First-principles data

[r²SCAN+rVV10] AgTe6W6 [C2/m, No. 12]: electrons per atom (filled shells, Te 5p) = 4.3, band centre from the Fermi level (filled shells, Te 5p) = -3.00 eV
[r²SCAN] MgCrIn5 [P4/mmm]: mean Bader basin volume (Mg) = 7.5 Å³, mean Bader basin volume (Cr) = 16.1 Å³, mean Bader basin volume (In) = 28.6 Å³
[r²SCAN] F6K2Pt [P-3m1, No. 164]: gap slope with pressure = 2.9 meV/GPa, calculated gap slope with log volume = -0.10 eV, calculated least direct gap slope with log volume = -0.23 eV, hydrostatic bulk modulus = 33.0 GPa
[r²SCAN] Fe4Hf5Pd [P4/mmm, No. 123]: magnetic moment = 0.00 μB/atom